Simulation summary

a free-standing (011) film of 3 cation layers cut from antipolar orthorhombic (Pbca) ZrO2, indexed on a 10.1 × 5.3 × 5.1 Å cell, bare by r2SCAN+rVV10 (remark: not checked against measurements; the film left that phase as it relaxed, and what it became depends on the search) => surface excess energy per unit area relative to the parent crystal, averaged over both sides 1.687 J/m^2, energy difference E − E$_{m}$ (m: bulk monoclinic P21/c phase) 1314.3 meV per cation, vacuum-level difference ΔE$_{vac}$ between the two sides (absolute value) 0.01 eV
a free-standing (101) film of 4 cation layers cut from polar orthorhombic (Pca21) HfO2, polar axis c, bare by one-shot HSE06 on r2SCAN+rVV10 orbitals and geometries (remark: not checked against measurements; includes the effect of the field from its faces' net charge) => surface excess energy per unit area relative to the parent crystal, averaged over both sides 1.792 J/m^2, energy difference E − E$_{m}$ (m: bulk monoclinic P21/c phase) 1089.8 meV per cation
a free-standing (112) film of 8 cation layers cut from tetragonal (P42/nmc) Hf0.5Zr0.5O2, indexed on a 3.6 × 3.6 × 5.2 Å cell, Hf and Zr in alternate planes, with 1 × (O replaced by 2 F) on each face per 37 Å² cell by one-shot HSE06 on r2SCAN+rVV10 orbitals and geometries (remark: not checked against measurements; the film left that phase as it relaxed, and what it became depends on the search) => slab excess energy over the bulk crystal and isolated HF and H$_{2}$O at 0 K, divided by the combined area of both faces 0.051 J/m^2, energy with respect to the bulk monoclinic (P21/c) phase and isolated HF and H$_{2}$O molecules at 0 K 140.4 meV per cation